Computed values

[r²SCAN+SOC] orthorhombic ZrNb₂C₂ in Immm, (100) surface plane, 4.8 Å film: surface energy per unit area = 3.24 J/m^2
[r²SCAN+SOC] orthorhombic Pt₃Au in Pmmm, (110) surface plane, 9.1 Å film: surface energy per unit area = 1.46 J/m^2
[LDA (VWN)] TiAu4 in I4/m, (101) surface, 16.9 Å film (remark: doubtful: it includes the strain energy of another functional's geometry): surface energy per unit area = 1.95 J/m^2
[PBEsol] Y2Sc2CSn2 in I4/mmm, (001) surface, 15.5 Å film: surface energy per unit area = 0.65 J/m^2
[LDA] scheelite-type ScVO₄, (001) surface plane, 10.6 Å film (remark: doubtful: it includes the strain energy of another functional's geometry): surface energy per unit area = 0.91 J/m^2
[r2SCAN] monoclinic Sb₃Te₂Se₂ in C2/m, (110) surface plane, 12.2 Å film: surface energy per unit area = 0.17 J/m^2
[r²SCAN+SOC] triclinic Ta₁₀Nb₃ in P1̄, (010) surface plane, 16.2 Å film (remark: doubtful: it includes the strain energy of another functional's geometry): surface energy per unit area = 2.88 J/m^2
[mBEEF] tetragonal TaIr in I4₁/amd, (101) surface plane, 10.6 Å film (remark: doubtful: it includes the strain energy of another functional's geometry): surface energy per unit area = 3.21 J/m^2